## ScInAlGaO6 (#146), biaxial ε∥ = -2.25%, (0001) plane
GGA-PBEsol results
calculated energy gap: 3.25 eV

## ordered Mo0.75W0.25Se2 (#44)
HSE06 results
calculated energy gap: 1.44 eV